LiCuPO4 (P-1)
functional: HSE03
remark: doubtful
calculated maximum gap around the Fermi energy: 2.678 eV

ScAlN2 (Cm), neutral Sc vacancy (site 2 of 3), 36-atom cell
functional: DFT-HSE06
remark: doubtful: the moment doesn't fit the electron count, so bands are partly filled on this k-mesh
calculated maximum gap around the Fermi energy: 1.297 eV
calculated highest occupied to lowest unoccupied eigenvalue gap: 0.000 eV
total spin magnetic moment of the cell: 0.750 μ_B
largest atomic spin magnetic moment: 0.481 μ_B